Computed values

formula; space group; case; functional; remark; result
gas-phase dissociation IrCp(CO)(NMe3) → IrCp(NMe3) + CO; -; -; B2GP-PLYP-D3(BJ)//ωB97X-D3(BJ); not checked against measurements; bond dissociation energy at 0 K 3.19 eV
AlN(0001) with a mixed 3:1 NH₂:NH₃ termination, one group on every top Al atom; -; reaction N-H* + MoO2(acac)2 → N-MoO2(acac)* + Hacac (MoO2(acac)2 = bis(acetylacetonato)dioxomolybdenum), supercell area of 1.00 nm²; r²SCAN+rVV10; "not checked against measurements; other bonds change too; the polar slab has an unscreened field"; reaction energy (from the separated reactants to the separated products) 0.08 eV
Ru; P63/mmc; Ar on Ru's site at the basal ⟨a⟩ edge dislocation, Burgers vector 1/3⟨11-20⟩, line along ⟨1-100⟩, glide plane (0001), one defect per 9.3 Å of line; DFT-PBEsol; -; "distance from Ar to its nearest atom (in the bulk) 2.69 Å; Löwdin charge of Ar (in the bulk) 0.38 e"
Al(CH₃)₂Br* → Al(CH₃)₂* + Br* on Al₃Ta(110); -; -; non-spin-polarized r²SCAN+rVV10//rev-vdW-DF2; "the same calculation in rev-vdW-DF2 missed its lab check; these minima needn't be the lowest"; "forward barrier from the local minimum just before the transition state 0.133 eV; reverse barrier from the local minimum just after the transition state 0.061 eV"
(-111)-oriented monoclinic HfO₂ after surface hydroxylation (2.3 × 10¹⁴ terminal and 2.3 × 10¹⁴ bridging OH groups/cm²); -; "surface O atom (bonded to 2 H and Hf; donating an H bond to F; 0.5 Å above the adsorbate-free surface's top heavy atom) beside reacted HF (split into F (on Hf) and H (on O)), surface concentration Γ = 0.76 nm⁻²"; r²SCAN+rVV10; other products may be lower; "shortest bond length O-H 0.97 Å; longest bond length O-H 0.98 Å; bond length O-Hf 2.27 Å; hydrogen-bond length from H to its acceptor (donated to F) 1.74 Å"
the gas-phase reaction HfCpCl3 + Si(OOH)(OSiH3)3 → Hf(OOSi(OSiH3)3)Cl3 + CpH; -; "second reactant: a molecular model of a hydroperoxide; surface modeled: silica"; PW6B95-D3(BJ)//ωB97X-D3(BJ); "not checked against measurements; another of the model's groups binds in the highest saddle, which may lie too low; part of the path wasn't followed, so the barrier may be higher"; activation enthalpy at 298 K (from separated reactants, singlet path) 44.3 kJ/mol
polar orthorhombic (Pca21) Hf0.5Zr0.5O2 with Ta on 6.25% of the cation sites and N on 3.12% of the anion sites; -; stress-free, one quasi-random Hf15Zr15Ta2O62N2 cell; DFT-PBEsol; not checked against measurements; computed band gap (counting any defect levels) 3.49 eV
amorphous In-Ga-Zn oxide (In:Ga:Zn = 5:1:3); -; "In atom (neighbours O at 2.07, 2.08, 2.12 and 2.15 Å; nearest metal Zn at 3.04 Å; 2.39 Å from the defect) at an O vacancy (charge +2; the missing O was bonded to 2 In and 1 Zn; nearest metals Zn at 2.0 Å, In at 2.4 Å, In at 2.5 Å, In at 3.4 Å and In at 3.5 Å)"; r²SCAN ΔSCF; "not checked against measurements; a learned potential made the glass; without the cell's charged background, about 0.2 eV higher per unit of positive charge"; core-level In 3d binding-energy shift (relative to its element's mean in the defect-free film) 0.76 eV
a-InGaZnO₄ (cooling rate 3 K/ps); -; "H atom (neighbours Zn at 1.73 Å (which has 3 O), In at 1.80 Å (4 O); nearest O at 2.49 and 2.54 Å) at interstitial H (charge -1; as H on metal; nearest metals Zn at 1.7 Å, In at 1.8 Å, In at 2.8 Å, Ga at 3.3 Å and Zn at 3.5 Å)"; HSE06 on r²SCAN geometries; "such values missed their lab check, which had only other elements; a learned potential made the glass; usually not the lowest form at this charge"; "quadrupole coupling C_Q of ²H 0.061 MHz; field-gradient asymmetry η 0.53"
gas-phase abstraction Al(CH3CH(CH3)O)(CH3)2 + CH3 → Al(CH3CH(CH3)O)(CH2)(CH3) + CH4; -; -; r²SCAN-D4//ωB97X-D3(BJ); the same calculation in ωB97M-V missed its lab check on activation energies; activation enthalpy at 298 K (from separated reactants, doublet path) 32.0 kJ/mol
bare Cu(111) surface; -; "reaction Hf(NMe2)4 → C8H23HfN4* + H* (by C-H scission; Hf(NMe2)4 = tetrakis(dimethylamido)hafnium) at a full inhibitor layer of methanesulfonic acid (bound by MeSO3H → CH3SO3* + ½ H2; 5.4 per nm²), supercell area of 1.48 nm²"; rev-vdW-DF2//r²SCAN+rVV10; "not checked against measurements; includes a rearrangement of the surface; the inhibitors move aside, over an unknown barrier; the reference layer relaxed to a lower form"; reaction energy (from the separated reactants to the adsorbed products) -1.32 eV
the aqueous cleavage of the Si-O bond of Si(OSiH3)(OH)2-OSiH3 (a cluster model of SiO2) by HF with HCl; -; 3 further explicit waters, etchant at 1 mol/L, its parts already together, associative path; ωB97M-V/C-PCM//B3LYP-D4; "this method missed its lab check; in ωB97M-V/SMD it lies below a neighboring minimum, so is no barrier from that side"; "Gibbs energy of the second transition state relative to the separated reactants (H transfer, 25 °C) 35.8 kJ/mol; Gibbs energy of the third transition state relative to the separated reactants (H transfer, 25 °C) 34.5 kJ/mol"
freestanding (010)-oriented monoclinic Hf₀.₅Zr₀.₅O₂ (P21/c) thin film with a thickness of 6 cation layers; -; alternating planes of hafnium and zirconium, subjected to a biaxial strain of -3%, pristine surfaces; one-shot HSE06 on r²SCAN+rVV10 orbitals and geometries; "not checked against measurements; the k-mesh can miss a band edge"; "ionisation energy (face with the higher vacuum level) 9.18 eV; ionisation energy (face with the lower vacuum level) 9.14 eV; electron affinity (face with the higher vacuum level) 3.86 eV; electron affinity (face with the lower vacuum level) 3.82 eV; computed band gap (counting any surface states) 5.32 eV"
decomposition of surface-bound CH₃CH₂C(O)CHCCHC to surface-bound CH₃CH₂C(O)CHCCC and hydrogen adatom on Ir(211); -; -; rev-vdW-DF2; this method missed its lab check; activation barrier from the adsorbed reactant 1.01 eV
scandium trialuminide (Al₃Sc); Pm-3m, No. 221; exchange of a host Sc atom with a neighboring Sc vacancy, hop length 4.09 Å, hop vector (1, 0, 0) in units of the lattice vectors a, b, c; RPBE; "not checked against measurements; may depend on the cell's size; another atom leaves its site on the way"; energy barrier 4.76 eV
Si–Si cleavage step in silicon wet etching by aqueous OH⁻ with N(CH₃)₄⁺ (cluster model Si(SiH₃)₂(OH)-SiH₃); -; 3 additional explicit water molecules, 1 M preassociated etchant, associative pathway; PBE0-D3(BJ)/SMD//B3LYP-D4; this method missed its lab check; "Gibbs energy barrier at 25 °C (largest rise from the reactants or any minimum reached first) 55.8 kJ/mol; log10 of the Eyring rate per bond in s⁻¹ (25 °C, 1 mol/L of preassociated etchant) 3.0"
gas-phase CHCl₂I fragmenting into CHClI and atomic chlorine; -; -; CCSD(T)//ωB97X-D3(BJ); not checked against measurements; bond dissociation energy at 0 K 3.11 eV
Cl/Si₀.₅Ge₀.₅(100)-(2×1) (two Cl per dimer, one on each atom); -; Ge2H6 adsorbed, supercell area of 1.22 nm²; transition-state theory on optB88-vdW//r²SCAN+rVV10; "not checked against measurements; a lower, reacted state exists; one random arrangement of the alloy"; log10 of the rate constant of molecular desorption in s⁻¹ (150 °C) 12.6
Zr-N cleavage by aqueous OH⁻ etchant on surface-oxidized Zr nitride (surface cluster model Zr(OH)₃-NH₂); -; reactants plus 3 explicit H2O, etchant conc. 1 M, hydrolysis route; DLPNO-CCSD(T)/CBS//B3LYP-D4 plus ωB97M-V/SMD solvation; "this method missed its lab check; the change with temperature is unreliable; the metal has fewer neighbors than in many solids, so may react far more easily than its film; the metal may hold too few waters; ωB97M-V's barriers on metals are below measured ones"; log10 of the Eyring rate per bond in s⁻¹ (80 °C, 1 mol/L of etchant) 6.2
clean (001) surface of GaAs in the β2(2×4) structure; -; reaction Zn(CH3)2(g) → ZnCH3* + CH3* (dissociative adsorption) at the two atoms of one dimer (bare As and bare As), for a top dimer in a 2.55 nm² periodic cell; rev-vdW-DF2//r²SCAN+rVV10; "r2SCAN+rVV10 missed its lab check on barriers; a lower path may exist"; "activation barrier (from the adsorbed state) 1.51 eV; transition-state energy (relative to the separated reactants) 1.16 eV; reverse barrier 1.66 eV; overall barrier (largest rise from any state to a later one) 1.51 eV"
Ga-Zn-O in the amorphous phase (Ga:Zn at. ratio 2:1); -; "Ga atom (bonded to 6 O; 2.93 Å from the defect) at interstitial H (charge -1; as a hydroxyl; nearest metals Zn at 2.4 Å, Zn at 2.5 Å, Zn at 2.6 Å, Zn at 2.8 Å and Ga at 2.8 Å)"; DFT-r2SCAN; "not checked against measurements; a learned potential made the glass; metals trap two of the electrons, and in HSE06 such forms are almost never as stable as charge +1; includes a lasting rearrangement of the glass; without the cell's charged background, about 0.2 eV higher per unit of positive charge; with the core hole its sign may differ"; "initial-state Ga 1s binding-energy shift (relative to its element's mean in the defect-free film) -0.56 eV; initial-state Ga 1s binding-energy shift (relative to the same atom without the defect) -0.25 eV"
oxygen interstitial (O_i) in amorphous Ga₂O₃; -; site geometry at q = 0: peroxide, O(1)–Ga 1.93, 1.96 Å, O(2)–Ga 2.03, 2.12 Å, EF = EC, ½O₂ reference; DD-PBE0; "a learned potential made the glass; not checked against measurements, and a related check on crystals missed; a single hole may be bound too weakly; one site in one model; a lower form of another sort isn't counted"; formation energy (charge -1) -0.48 eV
clean TiN(100); -; reaction Si(nPr)Cl3 → SiC3H7Cl2* + Cl* (Si(nPr)Cl3 = trichloro(propyl)silane), 1.16 nm² periodic slab, gas held at 10 Pa; transition-state theory on r²SCAN+rVV10; "this method missed its lab check on sticking probabilities; its electronic state is in doubt; with estimated vibrations"; "log10 of the net rate per site in s⁻¹, ignoring competing reactions (150 °C) -3.2; log10 of the net rate per site in s⁻¹, ignoring competing reactions (250 °C) -0.1; log10 of the net rate per site in s⁻¹, ignoring competing reactions (350 °C) 1.8; log10 of the net rate per site in s⁻¹, ignoring competing reactions (450 °C) 1.6"
180° domain wall parallel to (21-30) in ZnS (wurtzite, P6_3mc); -; IDB* structure, kink-kink separation 2.5 cells, kink-mediated wall motion using the existing kinks, ε_biax = +2% (⊥ polar axis); r²SCAN+rVV10; -; "mean bond length of Zn (inside a domain) 2.348 Å; mean bond length of Zn (at the wall) 2.349 Å; mean bond length of Zn (at the moving wall's transition state) 2.343 Å"